r²SCAN+rVV10 predicts that LiHgVO4 in P-421m has an electron mass (in the ab plane) of 0.72 m_e.